{"formula": "amorphous InGaZnO4 (cooled at 3 K/ps)", "case": "O atom (bonded to 2 In and 2 Zn at 2.09 to 2.13 Å), defect-free, quenched sample 8", "xc": "DFT (r2SCAN)", "remark": "such values missed their lab check; a learned potential made the glass", "oxygen-17 quadrupolar coupling C_Q [MHz]": 3.73, "asymmetry ηQ of the quadrupole coupling tensor": 0.14}
{"formula": "cubic SrTiO3", "sg": "Pm-3m", "case": "Mo on Sr's site", "xc": "r2SCAN with HSE06 band edges", "remark": "a charge may not be stable; such peaks were too low in GaN", "luminescence band maximum for radiative capture of a hole by the defect with charge +3 [eV]": 1.18}
{"formula": "gaseous CdEt2", "xc": "PBE0-D3(BJ)", "magnitude of the dipole moment [D]": 0.15, "HOMO level [eV]": -6.25, "calculated energy difference between the LUMO and the HOMO [eV]": 5.82, "zero point energy [kJ mol⁻¹]": 337.1, "standard molar entropy at 298 K [J/(mol K)]": 386, "harmonic frequency of the mode with the highest IR intensity [cm^-1]": 3019}
{"formula": "Pt/1T-ZrS2 monolayer with one upper-face S monovacancy (one Pt atom, no substrate)", "xc": "HSE06+rVV10 on r2SCAN+rVV10 geometries", "remark": "the same calculation in r2SCAN+rVV10 missed its lab check", "Eb at the lowest-energy site, relative to the free atom (positive = bound) [eV]": 6.68, "transition-state energy for penetration relative to the free atom [eV]": -4.18, "energy relative to an adatom on the pristine sheet at its deepest site [eV]": -1.87, "saddle-point energy for permeation through the sheet, relative to an adatom on the pristine sheet [eV]": 0.62}
{"formula": "cuprite cuprous oxide", "case": "Ni interstitial defect", "xc": "r2SCAN with HSE06 band edges", "remark": "a lower state may be missing; spin-orbit coupling matters here, and is left out; less sure for a partly filled d or f shell", "E(+/0) - E_VBM [eV]": 0.91, "E_CBM - E(+/0) [eV]": 1.12}
{"formula": "transition state of the gas-phase addition Ta((CH3)3CN)(N(CH3)2)3 + BH3 → TaH(BH2NC(CH3)3)(N(CH3)2)3", "case": "singlet pathway, elementary step 2 of 2", "xc": "ωB97X-D3(BJ)", "length of the B–H bond that is cleaved in the reaction [angstrom]": 1.95, "Mayer bond order (MBO) of the B–H bond cleaved during the reaction": 0.18, "separation of the tantalum and hydrogen atoms between which the reaction forms a bond [angstrom]": 1.81, "MBO of the Ta–H bond that forms in the reaction": 0.79, "separation of the boron and nitrogen atoms between which the reaction forms a bond [angstrom]": 1.41, "MBO of the B–N bond that forms in the reaction": 1.21}
{"formula": "the gas-phase dissociative electron attachment e⁻ + FeI2(CO)4 → FeI(CO)4 + I⁻", "xc": "B2GP-PLYP-D3(BJ)//ωB97X-D3(BJ)", "remark": "not checked against measurements", "thermochemical threshold at 0 K [eV]": -1.87}
{"formula": "Si(100)-(2×1):H,NH2 (one of each per dimer, NH2 at the same end of every dimer in a row)", "case": "band of the rock of NH2 bonded to Si (mixed with the rock of CH3 bonded to Si; 2 modes per cell) at the reacting site after the step N-H* + SiMe3(NMe2) → N-SiMe3* + HNMe2, 1.2 nm² per periodic cell", "xc": "rev-vdW-DF2", "remark": "the product may have lower forms", "harmonic vibrational frequency (intensity-weighted average) [cm^-1]": 840}
{"formula": "gas-phase ion-pair formation e⁻ + Co(acac)3 → Co(acac)2⁺ + acac⁻ + e⁻", "case": "acac: acetylacetonato", "xc": "ωB97M-V//ωB97X-D3(BJ)", "remark": "not checked against measurements", "thermochemical threshold at 0 K [eV]": 6.85}
{"formula": "N solute atom in the Σ7 (321)/[-111] symmetric tilt GB in face-centred cubic Rh", "case": "one impurity atom per 0.81 nm²", "xc": "DFT (r2SCAN)", "remark": "not checked against measurements; the host has moments that may be an artifact", "ΔE_seg,FS of an interstitial solute from bulk Rh, no solute repositioning after cleavage (negative if bound) [eV]": -2.12}
{"formula": "SiC (silicon carbide)", "sg": "F-43m, No. 216", "case": "brittle cleavage parallel to the (111) crystallographic plane, cleavage between adjacent Si and C planes spaced 1.89 Å apart", "xc": "PBEsol on rescaled r2SCAN geometries", "remark": "not checked against measurements", "maximum traction under rigid separation (estimated at the r2SCAN peak-traction opening) [GPa]": 56.0}
{"formula": "alpha-quartz silica", "case": "interstitial O complexed with a Sn-for-Si substitution, charge +2, spin 1, about C1 symmetry, nucleus: O with 2 Si at 1.57 to 1.65 Å, 3.43 Å from the atom with the most spin", "xc": "hybrid DFT (HSE06)", "p-projected spin magnetization within the atom's PAW sphere [electrons]": 0.014}
{"formula": "an intermediate of the gas-phase silylation Ir(acac)(CO)2 + SiH4 → Ir(SiH3)(CO)2 + Hacac", "case": "singlet, whose only reacting bonds are the old Ir-O and the new Ir-Si; Hacac: acetylacetone (enol), acac: acetylacetonate", "xc": "ωB97X-D3(BJ)", "length of the Ir–O bond that is cleaved in the reaction [angstrom]": 2.07, "Mayer bond order (MBO) of the Ir–O bond cleaved during the reaction": 0.74, "length of the H–Si bond that is cleaved in the reaction [angstrom]": 2.66, "Mayer bond order (MBO) of the H–Si bond cleaved during the reaction": 0.07, "separation of the iridium and silicon atoms between which the reaction forms a bond [angstrom]": 2.36, "MBO of the Ir–Si bond that forms in the reaction": 0.93}
{"formula": "(Al2Ga)≡N• dangling bond near the SiO2/polar Al0.25Ga0.75N interfaces", "case": "1.0 Å deep in Al0.25Ga0.75N, interface 2, N-face (000-1) Al0.25Ga0.75N/SiO2", "xc": "hybrid DFT (HSE06)", "remark": "one site in one model; shallow levels aren't counted", "equilibrium trap charge state with the Fermi level at Ev of Al0.25Ga0.75N [e]": 0.00, "stable charge q at the Al0.25Ga0.75N conduction-band edge Fermi level position [e]": -1}
{"formula": "aqueous oxidation of the Si-C bond of Si(OH)3-CH2SiH3 (a cluster model of SiC or SiCO) by HO2⁻", "case": "microsolvated by 3 additional H2O, c(etchant) = 1 mol/L, oxidation in multiple steps", "xc": "ωB97M-V/SMD//B3LYP-D4", "remark": "this method missed its lab check; probably too high, as this functional overestimates saddles with a long O-O bond", "electronic part (gas phase) of the Gibbs activation barrier at 25 °C [kJ mol⁻¹]": 108.2, "continuum solvation contribution to ΔG‡ at 25 °C [kJ mol⁻¹]": 13.3, "ZPE contribution to ΔG‡ at 25 °C [kJ mol⁻¹]": -2.5, "finite-temperature enthalpy correction to the Gibbs free energy barrier (without ZPVE) at 25 °C [kJ mol⁻¹]": -3.0, "ΔG‡ − ΔH‡ at 25 °C (entropic term, −TΔS‡) [kJ mol⁻¹]": 9.3}
{"formula": "oxygen vacancy (V_O) close to the interface between amorphous SiO2 and amorphous InGaZnO4 (model 2)", "case": "1.2 Å into the amorphous InGaZnO4 from interface 1, total charge 0, reaction: the O vacancy + H2 → 2 H on its cations", "xc": "r2SCAN+rVV10", "remark": "one path at one site in one model; not checked against measurements", "barrier for the forward reaction [eV]": 1.14}
{"formula": "La in place of Hf paired with a vacancy of O at the 180° domain wall on (010) in polar orthorhombic (Pca21) HfO2", "case": "with the tetragonal pattern reversed and the polar layers in register, which is locally Pbca, charge +1, defect at (0, 0, 0) and (0.25, -0.25, -0.25) of the non-polar parent's cell, 3-fold O site, one defect per 53 Å² of wall", "xc": "LDA on r2SCAN+rVV10 geometries", "remark": "not checked against measurements; the defect's form is only metastable; uncorrected for its images' field, which can attract the wall; the defect changes its form as the wall passes", "magnitude of the defect energy difference between the two domains [eV]": 0.300}
{"formula": "SiCl2F2* decomposition to SiClF2* + Cl* on the Si termination of C49-TiSi2(021) in the a < c < b cell setting", "xc": "rev-vdW-DF2", "remark": "not checked against measurements", "ΔEr (each adsorbed species calculated separately) [eV]": -1.11}
{"formula": "β-silicon nitride", "sg": "P6_3/m, No. 176", "case": "Ge-for-N substitution, charge -2, spin 1/2, on the N site with 3 Si at a mean 1.74 Å, about Cs symmetry, nucleus: N with 3 Si at 1.74 to 1.75 Å, 2.67 Å from the atom with the most spin", "xc": "r2SCAN on HSE06 geometries", "remark": "this charge is never the stable one", "¹⁴N nuclear quadrupole coupling constant [MHz]": -2.05, "spin-up minus spin-down electron count in the atom's Voronoi cell [electrons]": 0.031}
{"formula": "elementary step Al(CH3CH(CH2)CH3)3* + TiBr4* → Al(CH3CH(CH2)CH3)3Br* + TiBr3* over Al3Ti(110) with Al termination", "xc": "rev-vdW-DF2", "remark": "the program warned about an electronic state", "dTS(Ti-Br), breaking bond [angstrom]": 3.34, "d(Al–Br) at the transition state for the incipient bond [angstrom]": 2.87, "rigid-slab imaginary frequency at the first-order saddle point, given as a positive number [cm^-1]": 41, "Bader charge on the adsorbate in the transition state (net) [e]": -1.78, "zero-point energy correction to the forward activation energy [eV]": -0.01}
{"formula": "intermediate in the aqueous cleavage of the Si-O bond of SiH(SiH3)2-OH (a cluster model of silicon) by HF with H3O⁺", "case": "3 further explicit waters, etchant at 1 mol/L, its parts already together, associative path; at this point: adduct", "xc": "B3LYP-D4/C-PCM", "silicon–oxygen separation along the bond to the leaving group [angstrom]": 2.439, "Si–F distance to the incoming group [angstrom]": 1.703, "entering group–reaction centre–leaving group bond angle [°]": 175}
{"formula": "CH3C(O)CH2O* dissociation to CH3C(CH2)O* + O* at the (111) surface of copper", "xc": "rev-vdW-DF2", "dTS(C-O), breaking bond [angstrom]": 1.98, "rigid-slab imaginary frequency at the first-order saddle point, given as a positive number [cm^-1]": 372, "Bader charge on the adsorbate in the transition state (net) [e]": -1.07, "zero-point energy correction to the forward activation energy [eV]": -0.07}
{"formula": "(Y, V) co-doped TiO2 in the α-PbO2 structure (1 Y and 1 V on Ti sites per 8 f.u.)", "case": "stress-free P1 structure, lowest-energy arrangement identified", "xc": "r2SCAN+rVV10", "remark": "not checked against measurements; the α-PbO2-type cell is partly reconstructed; the α-PbO2-type cell's phonons weren't tested", "shortest lattice parameter [angstrom]": 4.648, "median of the lattice constants a, b and c [angstrom]": 4.915, "maximum cell edge length, max(a, b, c) [angstrom]": 5.542, "volume per f.u. [Å^3]": 31.65, "Δr_max from ideal atomic positions [angstrom]": 0.41}
{"formula": "bare Ge(100) in the p(2×2) buckled-dimer reconstruction", "case": "O atom (bonded to H and C, and to Ge of the surface) of intact adsorbed EtOH, coverage = 0.78/nm2", "xc": "HSE06 ΔSCF on r2SCAN+rVV10 geometries", "remark": "not checked against measurements", "core-level O 1s binding-energy shift (relative to O bonded to H and C in gaseous EtOH) [eV]": 0.04}
{"formula": "substitutional C on one Al site 4.0 Å below the Al-terminated Al3Ta(110) surface", "case": "structural relaxation displaces carbon from the site", "xc": "r2SCAN+rVV10 on rescaled rev-vdW-DF2 geometries", "remark": "the same calculation in rev-vdW-DF2 missed its lab check on pure metals", "substitutional incorporation energy (C supplied by gaseous CH4 minus 2 H2, displaced Al going to crystalline Al) [eV]": 3.55}
{"formula": "HfCl4···Si(CH3)(OSiH3)3 reactant complex on the gas-phase pathway to Hf(CH3)Cl3 + SiCl(OSiH3)3", "case": "singlet; second reactant: a molecular model of a methyl; surface modeled: a low-k organosilicate", "xc": "ωB97M-V//ωB97X-D3(BJ)", "remark": "not checked against measurements", "enthalpy minus the summed enthalpies of the isolated reactants, all at 298 K [kJ mol⁻¹]": -56.1}
{"formula": "near-interfacial V_In defect with one H atom added, a-Al2O3 on a-In3GaZn2O8", "case": "2.3 angstroms inside the In3GaZn2O8 (amorphous) from interface 1", "xc": "DFT (r2SCAN)", "remark": "one site in one model; one charge is only metastable; the glass itself may hold the carrier; the same calculation in HSE06 missed its lab check", "(0/-1) charge transition level above the a-In3GaZn2O8 VBM [eV]": 1.38}
{"formula": "HfZrO4 (HZO)", "sg": "Pc, No. 7", "case": "C-for-O substitution, polar orthorhombic phase, Hf and Zr in alternate (001) planes, charge -1, spin 1/2, on the O site with 2 Hf and 2 Zr at a mean 2.19 Å, about C1 symmetry, nucleus: Hf with 6 O at 2.08 to 2.31 Å and 1 C at 2.23 Å, 2.23 Å from the atom with the most spin", "xc": "PBEsol on HSE06 geometries", "remark": "this charge is never the stable one", "spin-up minus spin-down electron count in the atom's Voronoi cell [electrons]": 0.035}
{"formula": "RuSi (ruthenium monosilicide)", "sg": "Pm-3m, No. 221", "case": "disorder due to antisite defects, degree of long-range order η = 0.51, 1 for perfect order, 0 for a random alloy", "xc": "r2SCAN on PBEsol geometries", "remark": "the lattice partly rebuilt itself on relaxing; a cell changed shape, which a film might not allow", "approximate Si share of the projected DOS at the Fermi level [%]": 6, "approximate Ru share of the projected DOS at the Fermi level [%]": 94}
{"formula": "unmodified HfO2(-111) in the monoclinic phase", "case": "ordered monolayer of the sulfonic acid C10H5F17O3S (R-SO3H → RSO3* + H*, R = 1H,1H,2H,2H-perfluorodecyl, H* on a surface anion)", "xc": "BEEF-vdW on rev-vdW-DF2 geometries", "remark": "this kind of calculation missed its lab check", "surface coverage giving the lowest energy per molecule, out of 2.29 and 3.44 [molecules/nm²]": 2.29}
{"formula": "NbP", "sg": "I41md", "case": "free-standing 0.67 nm thick (100) film, 4 atomic layers, 300 K, current along [010], by projection on atomic spheres", "xc": "DFT (r2SCAN)", "fraction of the ballistic conductance carried by layer 1 from the top (Nb/P) [%]": 31.9, "fraction of the ballistic conductance carried by layer 2 from the top (Nb/P) [%]": 18.1}
{"formula": "cluster of 3 Pt atoms on a single layer of 1T-SnS2", "case": "lowest-energy isomer located, incl. any surface reaction", "xc": "DFT-PBEsol", "remark": "the same calculation in r2SCAN+rVV10 missed its lab check; it reacts with the surface, and a lower structure may well be missing; the program warned about an electronic state", "binding energy per atom relative to free atoms (positive = bound) [eV]": 6.22}